Simulation summary

amorphous ZrSiO4 network, reaction Zr-O + NH3 → Zr-NH2 + H-O of one molecule with one Zr-O bond, one site chosen for a low-lying TS, d(Zr–O) = 1.98 Å, ∠Zr–O–Zr = 103°, 6 O on the attacked Zr, 2 Zr on the leaving O / r²SCAN on r²SCAN+rVV10 geometries (remark: not checked against measurements; a learned potential made the glass; other bonds change too; the search is unsure in glasses with a metal) / energy of the molecular precursor state relative to the gas-phase molecule plus the empty glass -0.95 eV